First-principles data

With DFT-PBEsol, we obtain for a sheet of ZnGeI₄ (remark: without LO-TO splitting) a maximum zone-center phonon frequency (no LO-TO splitting) of 191 1/cm.